Simulation summary

Task: estimate the r2SCAN+SOC result for a (110) slab of AuZnGe (F-43m, #216) (film thickness 10.7 Å) (remark: doubtful: it includes the strain energy of another functional's geometry).
Answer: specific surface energy 0.8 J/m^2

Task: estimate the rev-vdW-DF2 result for a (100) slab of SrAg2GaS4 (thickness t ≈ 10 Å (ordered-cell indices), Te substitution at the outermost S sites).
Answer: calculated E_g 0.0 eV

Task: estimate the r2SCAN meta-GGA result for Pd6HfGe4 (P-6m2).
Answer: E_f -0.5 eV atom⁻¹

Q: What does HSE06 hybrid DFT give for the neutral V_Sc defect (8-fold site) in Sc3CoCu2 (Cmmm, #65) (vs. pure elements, 24 atoms/cell) (remark: doubtful: it includes the strain energy of another functional's geometry)?
A: The formation energy E_f is 2.9 eV.

Q: What does DFT (PBEsol) give for Rh15Ir2Pt19 (P-1) (far pair)?
A: The electronic density of states near the Fermi level (within about 0.4 eV) is 1.510 states/eV per atom and the E_int of the pair (< 0 for attraction) is -0.002 eV.

Q: What does AM05 give for the Se_O defect in ScGeO (P4/nmm, #129) (substituted fraction x = 1/8)?
A: The electronic density of states near the Fermi level (within about 0.4 eV) is 0.229 states/eV per atom.

Task: estimate the DFT (PBEsol) result for the (100) surface of CoPd3Ni4 (I4/mmm) (9.2 Å film).
Answer: total magnetic moment per atom 0.8 μB per atom

Task: estimate the r2SCAN meta-GGA result for the Sn_Mo defect in 2H-molybdenum(IV) selenide (substituted fraction x = 1/8).
Answer: net spin magnetic moment per cell 1.988 Bohr magnetons and largest single-site spin moment (m_max) 0.501 Bohr magnetons

Q: What does DFT (PBEsol) give for the Co_Ni defect in ZrNiB4 (Cmmm, #65) (substituted fraction x = 1/4)?
A: The electronic density of states near the Fermi level (within about 0.4 eV) is 0.306 states/eV per atom.

Task: estimate the r2SCAN meta-GGA result for the neutral V_P defect (next to 3 Al and 1 In) in In4Al3P2As5 (P1, #1) (28-atom supercell).
Answer: calculated largest spacing between adjacent energy levels near the Fermi level 0.356 eV and calculated ε(lowest unoccupied) − ε(highest occupied) 0.000 eV

Q: What does HSE12s give for a (101) slab of CoCuSn4 (P4/mmm, #123) (film thickness 10.8 Å)?
A: The electronic density of states near the Fermi level (within about 0.2 eV) is 0.344 states/eV per atom.

Q: What does PBEsol+DMFT give for LiZrMn2Se6 (P-3m1, #164)?
A: The largest screened d-shell local moment in the paramagnetic phase is 3.482 Bohr magnetons and the largest equal-time local magnetic moment of any d shell is 3.674 Bohr magnetons.